Computed values

DFT (PBE) predicts that EuY₂Te₄ [R3̄m] has a density of 5.47 g/cm³, an energy above competing phases of 50 meV/atom and a cohesive energy of 4.32 eV/atom.
r2SCAN meta-GGA gives LiBaI₂Br [Cmcm] a density of 4.31 g/cm³ and a cohesive energy of 3.39 eV/atom.
r2SCAN+U gives LiMoO₃ [Cc] a density of 4.90 g/cm³ and an energy above competing phases of 91 meV/atom.
optB86b-vdW predicts that NBrCl₄ [R3m] has a density of 2.61 g/cm³ and an energy above competing phases of 316 meV/atom.
DFT (PBE) predicts that Ca₂ReN₃ [Cmc2₁] has a density of 5.33 g/cm³, a cohesive energy of 5.29 eV/atom and a states at Fermi level of 0.28 per eV per atom.
r2SCAN+rVV10 gives LuSbO4 [P2/c] a density of 8.16 g/cm³, an energy above competing phases of 21 meV/atom and a cohesive energy of 5.78 eV/atom.
r2SCAN meta-GGA gives Ca2Lu2O5 [C2/m] a density of 6.44 g/cm³, an energy above competing phases of 54 meV/atom and a cohesive energy of 6.52 eV/atom.
r2SCAN meta-GGA predicts that Na₄SnO₄ (sodium orthostannate) [P4̄2₁c] has a density of 3.70 g/cm³, an energy above competing phases of 60 meV/atom and a cohesive energy of 3.78 eV/atom.
DFT (PBE) gives Li₃Mn₂GeP [P4mm] a density of 3.77 g/cm³, an energy above competing phases of 143 meV/atom, a cohesive energy of 3.15 eV/atom and a states at Fermi level of 0.18 per eV per atom.
r2SCAN meta-GGA gives CoNi₂ [Pnma] a density of 9.22 g/cm³, an energy above competing phases of 5 meV/atom, a cohesive energy of 4.68 eV/atom and a states at Fermi level of 0.65 per eV per atom.
DFT (PBE) predicts that GdIr₂ [P6₃/mmc] has a density of 16.38 g/cm³, an energy above competing phases of 8 meV/atom, a cohesive energy of 6.89 eV/atom and a states at Fermi level of 0.24 per eV per atom.
r2SCAN meta-GGA gives CoFeF₇ [Imma] a density of 3.37 g/cm³, an energy above competing phases of 12 meV/atom and a cohesive energy of 3.88 eV/atom.
r2SCAN meta-GGA gives KAg₂ZrF₈ [P1̄] a density of 4.40 g/cm³, a cohesive energy of 4.34 eV/atom and a states at Fermi level of 0.08 per eV per atom.
r2SCAN+rVV10 gives ZnBe₂Te₃ [Imm2] a density of 5.34 g/cm³, an energy above competing phases of 9 meV/atom and a cohesive energy of 3.30 eV/atom.
DFT (PBE) gives NbOsB [Pmma] a density of 13.09 g/cm³, an energy above competing phases of 22 meV/atom, a cohesive energy of 7.73 eV/atom and a states at Fermi level of 0.52 per eV per atom.
r2SCAN meta-GGA predicts that CaIrAl₄Si₂ [P4/mmm] has a density of 4.58 g/cm³, an energy above competing phases of -35 meV/atom, a cohesive energy of 4.71 eV/atom and a states at Fermi level of 0.18 per eV per atom.
r2SCAN+U gives CeAs [Fm-3m] a density of 6.21 g/cm³.
r2SCAN+rVV10 predicts that NbOCl3 [P-421m] has a density of 3.14 g/cm³, an energy above competing phases of -20 meV/atom and a cohesive energy of 4.69 eV/atom. Measurements on NbOCl3 (P42/mnm) find a density of 3.05 g/cm³.
r2SCAN+rVV10 predicts that CsTl4I5 [Cmmm] has a density of 6.53 g/cm³, an energy above competing phases of 26 meV/atom and a cohesive energy of 2.66 eV/atom.
r2SCAN meta-GGA predicts that Ba₂CuTeO₆ [I4/mmm] has a density of 6.85 g/cm³, an energy above competing phases of 7 meV/atom and a cohesive energy of 4.73 eV/atom.
r2SCAN+D4 predicts that AlSbCl₈ [Cmcm] has a density of 2.54 g/cm³ and an energy above competing phases of 28 meV/atom.
r2SCAN+U predicts that Tl₂Co₄O₇ [Imm2] has a density of 7.12 g/cm³ and an energy above competing phases of 130 meV/atom.
r2SCAN+rVV10 gives Cs4SnF6 [C2] a density of 4.22 g/cm³, an energy above competing phases of 110 meV/atom and a cohesive energy of 3.82 eV/atom.
r2SCAN+U gives CoFe₂TcO₆ [R3] a density of 5.79 g/cm³.
r2SCAN meta-GGA predicts that CuP₂O₆ (cupric metaphosphate) [Pbam] has a density of 2.90 g/cm³, an energy above competing phases of 38 meV/atom and a cohesive energy of 5.01 eV/atom.
r2SCAN meta-GGA gives K2CuCoO4 [I-4] a density of 3.79 g/cm³, an energy above competing phases of 53 meV/atom and a cohesive energy of 3.99 eV/atom.
DFT (PBEsol) gives Ca3LaSb3 [R3c] a density of 4.91 g/cm³.
DFT (PBE) gives As (arsenic) [P6/mmm] a density of 6.20 g/cm³, an energy above competing phases of 282 meV/atom, a cohesive energy of 2.69 eV/atom and a states at Fermi level of 0.49 per eV per atom. When As (R-3m) is measured, the cohesive energy is 3.14 eV per atom (sublimation energy). When As (trigonal, R-3m) is measured, the density is 5.7 g/cm³ (native mineral).
DFT (PBE) gives TlSiBO₄ [R3̄] a density of 4.55 g/cm³, an energy above competing phases of 22 meV/atom and a cohesive energy of 5.84 eV/atom.
r2SCAN+rVV10 predicts that SrPtAs [P6₃/mmc] has a density of 8.49 g/cm³, an energy above competing phases of 18 meV/atom, a cohesive energy of 4.84 eV/atom and a states at Fermi level of 0.64 per eV per atom.
r2SCAN+rVV10 predicts that Cu₃VO₄ (copper(I) orthovanadate) [I4̄2m] has a density of 5.59 g/cm³, an energy above competing phases of 67 meV/atom and a cohesive energy of 4.95 eV/atom.
rev-vdW-DF2 predicts that AuCl (aurous chloride) [I4₁/amd] has a density of 7.68 g/cm³. As measured, it has a density of 7.6 g/cm³.